Simulation summary

When atomic N adsorbed on Ir(111) precovered with 9.7 O per nm² (1.03 nm² cell) is calculated with r2SCAN+rVV10//rev-vdW-DF2 (remark: the same calculation in rev-vdW-DF2 missed its lab check on clean surfaces; the layer rearranges into a higher form than its reference, and a lower one may exist; the search may have missed a lower arrangement of the layer), the formation energy (against NH3(g) and H2(g)) is 2.14 eV and the change in adsorption energy from the clean surface (positive if weaker) is 1.62 eV.
We ran optB88-vdW//rev-vdW-DF2 on ring-closed CH(SiCl)CHCHCHCH adsorbed on the silicon-terminated (10-12) face of TaSi<sub>2</sub> (remark: the same calculation in rev-vdW-DF2 missed its lab check) and found that its formation energy (against HCl(g), SiH4(g), CH4(g) and H2(g)) is 3.77 eV.
We ran optB88-vdW//rev-vdW-DF2 on Ti(HCl)(NH)Cl<sub>2</sub> on the N/Ti-terminated (100) surface of TiN (remark: the same calculation in rev-vdW-DF2 missed its lab check; some starts fell apart, so it may be short-lived) and found that its formation energy (against Ti(s), HCl(g), NH3(g) and H2(g)) is -5.95 eV.
We ran HSE06 (relaxed in HSE06) on a single Cl-for-O substitution in an amorphous oxide with cation composition In:Ga:Zn = 1:2:1 (at an O site originally bonded to Ga at 1.85 Å, Zn at 1.94 Å, In at 2.27 Å, Fermi level at the conduction band minimum, against ½Cl2 and ½O2) (remark: a learned potential made the glass; not checked against measurements; one site in one model) and found that its formation energy (charge +1) is 1.27 eV and its formation energy (charge -1) is 2.58 eV.
We ran DFT-HSE06 on a single Cl-for-O substitution in an amorphous oxide with cation composition In:Ga:Zn = 4:1:1 (at an O site originally bonded to Ga at 2.07 Å, In at 2.18 Å, In at 2.19 Å, In at 2.20 Å, Fermi level at the conduction band minimum, against ½Cl2 and ½O2) (remark: a learned potential made the glass; not checked against measurements; one site in one model) and found that its formation energy (charge +1) is 2.26 eV.
We ran HSE06 (relaxed in HSE06) on one F atom replacing one O atom in a-InGaZnO<sub>4</sub> at a reduced density of 5.24 g/cm³ (at an O site originally bonded to Zn at 1.99 Å, Zn at 2.00 Å, In at 2.05 Å, In at 2.16 Å, Fermi level at the conduction band minimum, against ½F2 and ½O2) (remark: a learned potential made the glass; not checked against measurements; one site in one model) and found that its formation energy (charge +1) is -0.44 eV.
When one Si atom replacing C in the vicinity of the SiO<sub>2</sub>/4H-SiC(11-20) interface (0.3 Å into the 4H-SiC from interface 2, at a site bonded to 1 O + 3 Si, Fermi level at the VBM of 4H-SiC, against Si and graphite) is calculated with HISS (remark: one site in one model; not checked against measurements), the formation energy (charge +1) is -0.33 eV and the formation energy (charge 0) is 1.26 eV.
We ran rev-vdW-DF2 on RuO on Si/Ru(0001) at an Si precoverage of 15.7 atoms/nm² (1.02 nm² cell) (remark: this method missed its lab check on clean surfaces; the layer is metastable) and found that its formation energy (against Ru(s), H2O(g) and H2(g)) is -0.10 eV and its change in adsorption energy from the clean surface (positive if weaker) is -1.32 eV.
We ran r2SCAN+rVV10//rev-vdW-DF2 on Mo(NH3)(PF3)5 adsorbed on Mo/N-terminated β-Mo2N(001) (remark: the same calculation in rev-vdW-DF2 missed its lab check) and found that its formation energy (against Mo(s), HF(g), PH3(g), NH3(g) and H2(g)) is -12.23 eV.
We ran optB88-vdW//rev-vdW-DF2 on adsorbed CH<sub>2</sub>CHCH<sub>2</sub> on Co(0001) (remark: the same calculation in rev-vdW-DF2 missed its lab check) and found that its formation energy (against CH4(g) and H2(g)) is 2.03 eV.
We ran DFT-HSE06 on interstitial O in amorphous In-Ga oxide (In:Ga = 2:1) (at a site where it rests at charge 0 as a peroxide ion, with O bonded to Ga at 2.14 Å, In at 2.24 Å, In at 2.44 Å, and O bonded to Ga at 2.05 Å, In at 2.23 Å, In at 2.40 Å, In at 2.63 Å, Fermi level at the conduction band minimum, against ½O2) (remark: a learned potential made the glass; not checked against measurements, and a related check on crystals missed; a single hole may be bound too weakly; one site in one model) and found that its formation energy (charge -1) is 0.38 eV.
When a CoCl adsorbate on Si-terminated CoSi<sub>2</sub>(111) bearing 2.7 Co atoms nm⁻² (1.12 nm² cell) is calculated with RPBE//rev-vdW-DF2 (remark: the same calculation in rev-vdW-DF2 missed its lab check on clean surfaces; the program warned about an electronic state), the formation energy (against Co(s), HCl(g) and H2(g)) is -0.73 eV and the change in adsorption energy from the clean surface (positive if weaker) is 0.22 eV.
We ran DD-PBE0 on interstitial N<sub>2</sub> in a-InGaZnO with In:Ga:Zn = 2:2:1 (at a site beside a void where it rests at charge 0 as an N2 molecule, with N bonded to no metal, and N bonded to no metal, Fermi level at the conduction band minimum, against N2 gas) (remark: a learned potential made the glass; not checked against measurements; without dispersion; one site in one model) and found that its formation energy (charge 0) is 1.37 eV.
When CH<sub>3</sub>CHC on Si-terminated C54-TiSi<sub>2</sub>(111) is calculated with r2SCAN+rVV10//rev-vdW-DF2 (remark: the same calculation in rev-vdW-DF2 missed its lab check), the formation energy (against CH4(g) and H2(g)) is 3.16 eV.
We ran DD-PBE0 on a single F-for-O substitution in an amorphous oxide with cation composition In:Ga:Zn = 10:1:1 (at an O site originally bonded to Zn at 2.03 Å, In at 2.13 Å, In at 2.16 Å, In at 2.37 Å, Fermi level at the conduction band minimum, against ½F2 and ½O2) (remark: a learned potential made the glass; not checked against measurements; one site in one model) and found that its formation energy (charge +1) is -1.02 eV and its formation energy (charge -1) is -0.27 eV.
We ran RPBE//rev-vdW-DF2 on Cu(cod) adsorbed on Cu(111) (cod: 1,5-cyclooctadiene) (remark: the same calculation in rev-vdW-DF2 missed its lab check) and found that its formation energy (against Cu(s), CH4(g) and H2(g)) is 9.55 eV.